Calculated properties

Task: estimate the DFT (r2SCAN) result for a Zn atom (bonded to 4 O; 3.89 Å from the defect) at an O vacancy holding one H (charge -1; as H on metal; the missing O was bonded to 1 In, 1 Ga and 2 Zn; nearest metals Zn at 1.8 Å, In at 2.0 Å, Ga at 2.2 Å, Zn at 2.3 Å and In at 3.4 Å) in a-InGaZnO<sub>4</sub> (cooling rate 270 K/ps) (remark: not checked against measurements; a learned potential made the glass; it may ionize in a larger cell; metals trap two of the electrons, and in HSE06 such forms are almost never as stable as charge +1; includes a lasting rearrangement of the glass; without the cell's charged background, about 0.2 eV higher per unit of positive charge; with the core hole its sign may differ).
Answer: initial-state Zn 1s binding-energy shift (relative to its element's mean in the defect-free film) 0.01 eV and initial-state Zn 1s binding-energy shift (relative to the same atom without the defect) -0.15 eV